Calculated properties

Q: What does PW6B95-D3(BJ)//ωB97X-D3(BJ) give for AlCl3 + Si2H6 → Al(SiH3)Cl2 + SiH3Cl (silylation, gas phase) (remark: not checked against measurements; part of the path wasn't followed, so the barrier may be higher)?
A: The activation enthalpy at 298 K (from separated reactants, singlet path) is 103.1 kJ/mol.

Task: estimate the r²SCAN-D4//PBE0-D3(BJ) result for the gas-phase reaction BCl2(NHtBu) → BCl2(NH2) + Me2C=CH2 (remark: not checked against measurements).
Answer: activation enthalpy at 298 K (one step) 269.6 kJ/mol

Task: estimate the PW6B95-D3(BJ)//ωB97X-D3(BJ) result for the gas-phase reaction between Al(C<sub>2</sub>H<sub>5</sub>)<sub>3</sub> and CH<sub>3</sub> yielding Al(CH<sub>3</sub>CH)(C<sub>2</sub>H<sub>5</sub>)<sub>2</sub> and CH<sub>4</sub> by abstraction (remark: the same calculation in ωB97M-V missed its lab check on activation energies).
Answer: activation enthalpy at 298 K (from separated reactants, doublet path) 25.0 kJ/mol

Q: What does PW6B95-D3(BJ)//ωB97X-D3(BJ) give for the gas-phase addition reaction of MoO<sub>2</sub>I<sub>2</sub> with H<sub>2</sub> giving Mo(OH)<sub>2</sub>I<sub>2</sub> (remark: not checked against measurements)?
A: The activation enthalpy at 298 K (from separated reactants, singlet path) is 212.9 kJ/mol.

Q: What does r²SCAN-D4//ωB97X-D3(BJ) give for SiCl<sub>4</sub> + N<sub>2</sub>H<sub>4</sub> → SiCl<sub>3</sub>NHNH<sub>2</sub> + HCl (gas-phase protonolysis) (remark: the same calculation in ωB97M-V missed its lab check on activation energies)?
A: The activation enthalpy at 298 K (from separated reactants, singlet path) is 45.2 kJ/mol.

Q: What does PBE0-D3(BJ)//ωB97X-D3(BJ) give for the gas-phase reaction C6H5NH2 + Si(O)(OSiH3)2 → Si(OH)(OSiH3)2(NHC6H5) (second reactant: a molecular model of a silanone, which is an Si=O; surface modeled: silica) (remark: not checked against measurements)?
A: The activation enthalpy at 298 K (from separated reactants, singlet path) is -98.1 kJ/mol.

Task: estimate the r²SCAN-D4//ωB97X-D3(BJ) result for the gas-phase reaction Hf(CH3O)(MeCp)2(CH3) + SiH3OH → Hf(OSiH3)(CH3O)(MeCp)2 + CH4 (second reactant: a molecular model of a lone silanol, in its smallest model; surface modeled: silica) (remark: not checked against measurements).
Answer: activation enthalpy at 298 K (from separated reactants, singlet path) 18.5 kJ/mol

Q: What does PBE0-D3(BJ)//ωB97X-D3(BJ) give for the gas-phase reaction of Pt(CH<sub>3</sub>)<sub>2</sub>(CO)<sub>2</sub> with HCl giving the oxidative-addition product PtH(CH<sub>3</sub>)<sub>2</sub>Cl(CO)<sub>2</sub> (remark: the same calculation in ωB97M-V missed its lab check on activation energies)?
A: The activation enthalpy at 298 K (from separated reactants, singlet path) is 155.3 kJ/mol.